Calculated properties

WNbSi3C5 in P3m1, no. 156, point defect Va_Nb^0, supercell of 40 atoms; DFT (PBEsol); density of states within about 0.4 eV of the Fermi level 0.252 states/eV per atom
ZrHf4S8Te2 in P3m1, no. 156; r2SCAN+SOC; density of states within about 0.4 eV of the Fermi level 0.213 states/eV per atom
Sr2Ag3ZnAl4 in C222, Cd substituting for Ag (4-fold site), 1 in 9; DFT (LDA); density of states within about 0.4 eV of the Fermi level 0.464 states/eV per atom
Ga3Zn4Sr2Ge in C222, no. 21; mBEEF; density of states within about 0.4 eV of the Fermi level 0.345 states/eV per atom
Sn2NbS3Se3 in P3m1, no. 156, point defect As_Se (site 1 of 3), sublattice concentration 1/12; rVV10; density of states within about 0.4 eV of the Fermi level 0.274 states/eV per atom
ZnY6Te2 in P-62m, no. 189; BEEF-vdW; density of states within about 0.4 eV of the Fermi level 1.268 states/eV per atom
Zn2IrSr in P6_3/mmc, no. 194; optPBE-vdW; density of states within about 0.4 eV of the Fermi level 0.521 states/eV per atom
Ba2IrAgN in P4/mmm, neutral N vacancy, 30-atom cell; r2SCAN+SOC; density of states within about 0.4 eV of the Fermi level 0.442 states/eV per atom